DFT results

Task: estimate the PET-OMat-S (machine-learned potential) result for La6CuAuAl6Si4 in P-62m.
Answer: enthalpy of formation -0.6 eV per atom

Task: estimate the r2SCAN+D3(BJ) result for a nanosheet of ZrTe3 in P21/m (N = 3 layers) (remark: doubtful).
Answer: work function Φ 4.9 eV

Q: What does MS2 give for a Cd substitutional on Sn (Cd_Sn) (site 2 of 3) in Mg4Pd2Sn5 in P2/m (1 out of 15) (remark: doubtful: it includes the strain energy of another functional's geometry)?
A: The ΔE_sub is 0.0 eV.

Q: What does r2SCAN+SOC give for CaSc2Pd2 in P4/mbm (remark: doubtful: it includes the strain energy of another functional's geometry)?
A: The enthalpy of formation is -0.6 eV per atom.

Q: What does r2SCAN meta-GGA give for a neutral U vacancy (V_U) in a sheet of UNI (relative to the pure elements, supercell of 24 atoms)?
A: The formation energy E_f is 5.0 eV.

Task: estimate the r2SCAN meta-GGA result for a neutral Se vacancy (site 1 of 3) in Ag3BiSe4 in Pmn21 (32-atom cell).
Answer: avg. 1NN radial relaxation around the defect (+ outward, − inward) 0.216 angstrom and maximum host-atom displacement Δr_max 1.211 angstrom

Q: What does vdW-DF2 give for a neutral Sn vacancy (4-fold site) in Sn2Ge3SiN8 in R3m (28-atom cell, from the pure elements) (remark: doubtful: it includes the strain energy of another functional's geometry)?
A: The formation energy E_f is 5.3 eV.

Task: estimate the HSE06 hybrid DFT result for Cu2InSeS2 in Cc.
Answer: theoretical band gap 0.0 eV

Task: estimate the r2SCAN meta-GGA result for Cu substituting for Mo in scheelite-type SrMoO4 in I41/a (1 in 4).
Answer: a-axis length 5.405 angstrom, cell length c 12.15 angstrom, ⟨d_NN⟩ (dopant site, 4-fold coordination) 1.819 angstrom and atomic volume change ΔΩ/Ω_0 0.848 %

Q: What does PET-OMat-S (machine-learned potential) give for La2CoRhO6 in R-3?
A: The average volume per atom is 12 Å^3/atom.

Q: What does HSE06 hybrid DFT give for the (11-20) surface plane of Cs4BeP2 in R-3m (d_slab = 12.0 Å)?
A: The ionization energy is 2.4 eV.

Task: estimate the r2SCAN meta-GGA result for C16N8H48Br3Cl in P1.
Answer: mean nearest-neighbour (NN) distance of chlorine for a coordination number of 3 2.279 angstrom